Calculations on magnesium incorporated on the indium sublattice (Mg_In) in Ga1 In1 O4 Zn1 in R3m, No. 160 (ordered structure, +1 charge state) with HSE06 (partly with r²SCAN force constants) + T-matrix (remark: not checked against measurements; the defect's scattering is probably a little low; a charged defect's resonance can depend on the cell's size; the real, disordered material conducts heat much less well) yield a lowest resonant phonon-scattering frequency (sharp or broad, from the scattering phase shifts) of 2.6 THz.
Calculations on gallium incorporated on the indium sublattice (Ga_In) in zinc-blende InP (charge-neutral) with PBEsol (partly with r²SCAN force constants) + T-matrix (remark: not checked against measurements) yield a lowest resonant phonon-scattering frequency (sharp or broad, from the scattering phase shifts) of 2.8 THz.
With r²SCAN + T-matrix, we obtain for a vacant P lattice site in zinc-blende AlP in F-43m, No. 216 (defect charge of +1) (remark: not checked against measurements; the defect's scattering is probably a little low; a charged defect's resonance can depend on the cell's size; a lower structure may have been missed; this charge state may not be the stable one; rough, as an atom is too loosely held to be harmonic) a lowest resonant phonon-scattering frequency (sharp or broad, from the scattering phase shifts) of 2.1 THz.
Calculations on substitutional yttrium (Y_Ge) in α-Ge (relaxed off-site Y configuration, +1 charge state) with HSE06 (partly with r²SCAN force constants) + T-matrix (remark: not checked against measurements; from a small supercell, whose images affect the defect strongly; rough, as an atom is too loosely held to be harmonic) yield a lowest resonant phonon-scattering frequency (sharp or broad, from the scattering phase shifts) of 0.88 THz.
Calculations on Ta on C's site in 4H-SiC in P63mc (4H polytype, quasi-cubic (k) C site, charge +1, Ta relaxed off the site) with PBEsol (partly with r²SCAN force constants) + T-matrix (remark: not checked against measurements; the defect's scattering is probably a little low; a charged defect's resonance can depend on the cell's size; from a small supercell, whose images affect the defect strongly) yield a lowest resonant phonon-scattering frequency (sharp or broad, from the scattering phase shifts) of 3.4 THz.
With PBEsol (partly with r²SCAN force constants) + T-matrix, we obtain for cobalt incorporated on the indium sublattice (Co_In) in cubic InAs in F-43m, No. 216 (defect charge -1, spin magnetic moment 3 μB) (remark: not checked against measurements; the defect's scattering is probably a little low; a charged defect's resonance can depend on the cell's size; leaves out scattering by the defect's spin or reorientation; the host's gap nearly or wholly closes in this functional) a lowest resonant phonon-scattering frequency (sharp or broad, from the scattering phase shifts) of 2.2 THz.
Calculations on carbon incorporated on the hafnium sublattice (C_Hf) in m-HfO₂ (neutral, C relaxed off-center, resembling a vacancy-interstitial pair) with HSE06 (partly with r²SCAN force constants) + T-matrix (remark: not checked against measurements; the host's anharmonic force constants fit less well than usual) yield a lowest resonant phonon-scattering frequency (sharp or broad, from the scattering phase shifts) of 4.4 THz.
Calculations on the nitrogen interstitial (Nᵢ) in diamond (C) (defect charge of +1) with r²SCAN + T-matrix (remark: not checked against measurements) yield a lowest resonant phonon-scattering frequency (sharp or broad, from the scattering phase shifts) of 9.5 THz.
With r²SCAN + T-matrix, we obtain for antimony incorporated on the tin sublattice (Sb_Sn) in rutile SnO₂ (defect charge of +1) (remark: not checked against measurements; the defect's scattering is probably a little low; a charged defect's resonance can depend on the cell's size) a lowest resonant phonon-scattering frequency (sharp or broad, from the scattering phase shifts) of 7.6 THz.
With HSE06 (partly with r²SCAN force constants) + T-matrix, we obtain for carbon incorporated on the tellurium sublattice (C_Te) in Te1 Zn1 in F-43m, No. 216 (defect charge of -2) (remark: not checked against measurements; the defect's scattering is probably a little low; a charged defect's resonance can depend on the cell's size) a lowest resonant phonon-scattering frequency (sharp or broad, from the scattering phase shifts) of 2.4 THz.
With PBEsol (partly with r²SCAN force constants) + T-matrix, we obtain for the arsenic interstitial (Asᵢ) in B1 N1 in F-43m, No. 216 (defect charge of +3) (remark: not checked against measurements; the defect's scattering is probably a little low; a charged defect's resonance can depend on the cell's size) a lowest resonant phonon-scattering frequency (sharp or broad, from the scattering phase shifts) of 7.7 THz.
With r²SCAN + T-matrix, we obtain for carbon incorporated on the oxygen sublattice (C_O) in alpha-Al₂O₃ in R-3c, No. 167 (charge state -1, 1 unpaired electron) (remark: not checked against measurements; the defect's scattering is probably a little low; a charged defect's resonance can depend on the cell's size; leaves out scattering by the defect's spin or reorientation) a lowest resonant phonon-scattering frequency (sharp or broad, from the scattering phase shifts) of 7.9 THz.
With HSE06 (partly with r²SCAN force constants) + T-matrix, we obtain for gold incorporated on the magnesium sublattice (Au_Mg) in Mg1 O1 in Fm-3m, No. 225 (defect charge +1, spin magnetic moment 2 μB) (remark: not checked against measurements; the defect's scattering is probably a little low; a charged defect's resonance can depend on the cell's size; leaves out scattering by the defect's spin or reorientation) a lowest resonant phonon-scattering frequency (sharp or broad, from the scattering phase shifts) of 3.8 THz.
Calculations on hafnium incorporated on the beryllium sublattice (Hf_Be) in alpha-BeO (defect charge of +2) with r²SCAN + T-matrix (remark: not checked against measurements; the defect's scattering is probably a little low; a charged defect's resonance can depend on the cell's size; rough, as an atom is too loosely held to be harmonic) yield a lowest resonant phonon-scattering frequency (sharp or broad, from the scattering phase shifts) of 1.6 THz.
Calculations on B on As's site in zinc-blende GaAs in F-43m (charge -2) with r²SCAN + T-matrix (remark: not checked against measurements; the defect's scattering is probably a little low; a charged defect's resonance can depend on the cell's size) yield a lowest resonant phonon-scattering frequency (sharp or broad, from the scattering phase shifts) of 3.6 THz.
Calculations on a vacant O lattice site in β-Ga₂O₃ in C2/m, No. 12 (threefold-coordinated O site with two octahedral Ga neighbors, neutral charge state) with r²SCAN + T-matrix (remark: not checked against measurements; a lower structure may have been missed; this charge state may not be the stable one) yield a lowest resonant phonon-scattering frequency (sharp or broad, from the scattering phase shifts) of 1.4 THz.